DFT results

r2SCAN+D3(BJ) predicts that Be1 Hg1 Mg2 Te4 (space group P-42m) has a hole effective mass (harmonic mean over directions) of 0.307 m0 and an energy of mixing ΔE$_{mix}$ (reference states: Be$_3$HgTe$_4$ and Mg$_3$HgTe$_4$, both in space group P$\bar{4}$3m) of 13.39 meV atom⁻¹.
r2SCAN+D3(BJ) predicts that Al2Se2ClBr (space group Cm) has a hole effective mass (harmonic mean over directions) of 1.398 m0.